First-principles data

Formula & Case & Functional & Lowest optical phonon at the zone centre (negative if imaginary) [cm⁻¹] \\
\hline
InGaS2 & sheet, on the lattice of InGaSe2 & MACE-MPA-0+D3(BJ) (machine-learned potential) & 56.43 \\